DFT results

| formula | symmetry | system | method | result |
|---|---|---|---|---|
| Cu5FeRh6O13 | P21 | - | r2SCAN+U | net magnetization 0.00 μ_B/atom |
| Sr2Sc2O5 | Immm | - | DFT-r2SCAN | V/N 13.5 Å3/atom |
| MnPdGe | Pnma | (101) surface | DFT-r2SCAN | surface energy 1.13 J/m2 |
| FrAcPo2 | Fm-3m | - | r2SCAN+rVV10 | net magnetization 0.00 μ_B/atom |
| Co2PdZn2 | I4/mmm | - | DFT-r2SCAN | V/N 12.6 Å3/atom |
| GeV2Se5 | P21/m | - | r2SCAN+rVV10 | V/N 22.3 Å3/atom |
| SrCa2In2N4 | C2/m | - | DFT-r2SCAN | V/N 17.1 Å3/atom |
| LiAlH4 | Pnc2 | - | DFT-r2SCAN | weight fraction released as H2 in the first step 5.31 % |
| AcScHfO5 | Pbam | - | DFT-r2SCAN | V/N 14.4 Å3/atom |
| AlRuO4 | I41md | - | r2SCAN+U | largest atomic magnetic moment 1.53 μB; magnetic polarization J 0.00 T; energetic preference for ferromagnetism over the lowest-lying alternative ordering -99 meV per magnetic atom |
| SrAcFeTaO6 | P21 | - | r2SCAN+U | V/N 13.3 Å3/atom |
| NiPd3Cu2 | P-3m1 | u: 6.9, double counting: fixed, bands: r2scan, kelvin: 600 | r2SCAN+DMFT at 600 K with U = 6.9 eV and a fixed double counting | proportion of states on the magnetic ions at the poorer edge of the DMFT band gap, defined as 0 if the gap is absent or set by a broad band 0.00 % |